Calculated properties

GAM predicts that Co<sub>6</sub>Cu<sub>2</sub>FeNi (Amm2) has a calculated band gap E<sub>g</sub> of 0.00 eV.

PET-OMat-S (machine-learned potential) gives FeCo<sub>3</sub>Si<sub>2</sub> (Cm) (Cm site ordering, fraction of unlike pairs = 38%) a formation enthalpy of -0.39 eV/atom.

PBEsol gives Li2TiN2 (P-3m1) a mean atomic volume of 8.7 A^3/atom.

LDA gives Ba<sub>2</sub>Ag<sub>4</sub>InSi<sub>3</sub> (P-4m2) a mean atomic volume of 21.5 A^3/atom.

PBEsol predicts that MnFe<sub>3</sub>Ni<sub>12</sub> (P4/mmm) (+0.5% axial strain in the [110] direction) has a mean strain normal to the load axis of -0.135 %.

N12 predicts that Ru<sub>4</sub>Ga (I4/m) has a density of states N(E) averaged over approximately E<sub>F</sub> ± 0.2 eV of 1.260 states/eV per atom.

GFN1-xTB (tight binding) gives ordered Ge<sub>0.9</sub>Sn<sub>0.1</sub> (I-4) (-0.8% isotropic strain within the (001) plane) a density of states N(E) averaged over approximately E<sub>F</sub> ± 0.2 eV of 0.021 states/eV per atom, a strain energy of 1.085 meV atom⁻¹ and a mean biaxial stress (tension positive) of -0.855 GPa.

HSE06 predicts that Fe<sub>3</sub>ZnCd<sub>2</sub> (P4/mmm) has a density of states N(E) averaged over approximately E<sub>F</sub> ± 0.2 eV of 0.307 states/eV per atom, a spin polarization near E<sub>F</sub> of -31.17 % and a highest spin moment of any atom of 3.235 Bohr magnetons.